Computed values

r2SCAN+SOC run on Lu2ZnNi2 (Immm) finished: density of states within about 0.2 eV of the Fermi energy = 0.556 states/eV per atom
MACE-MPA-0 (machine-learned potential) run on orthorhombic ordered Ta0.5Nb0.5Pd2 (Cmmm, no. 65) finished: average volume per atom = 16.3 Å3/atom